Calculated properties

Br2 adsorbed on bare NiSi(010), in the setting Pnma, whose b is the shortest axis, coverage 0.89 per nm², reacted: split into 2 × Br (on Si), 1 Br-Br bond opened by r²SCAN+rVV10 (remark: the thin slab distorts; the surface is metastable, as it has a lower form) => d_min(Br_ads-Si_surf) 2.26 angstrom
atomic Br on the Si-terminated C54-TiSi2(111) surface precovered with 8.8 Si atoms/nm², 1.36 nm² cell by rev-vdW-DF2 => d_min(Br–Si), adsorbate Br to surface Si 2.26 angstrom
Br2 on bare CoSi2(111) terminated by a Si-Co-Si trilayer, coverage 0.91 per nm², reacted: split into 2 × Br (on Co and Si), 1 Br-Br bond opened by RPBE => d_min(Br_ads-Si_surf) 2.39 angstrom
atomic bromine on hydrogen-terminated silicon (100) (2×1) with one hydrogen per dimer atom, coverage 0.85 per nm² by r²SCAN+rVV10 (remark: a bond of the surface opens) => d_min(Br_ads-Si_surf) 2.24 angstrom
Br atom adsorbed on the Si-terminated TaSi2(10-12) surface by rev-vdW-DF2 => d_min(Br–Si), adsorbate Br to surface Si 2.38 angstrom, d_min(Br–Ta), adsorbate Br to surface Ta 2.77 angstrom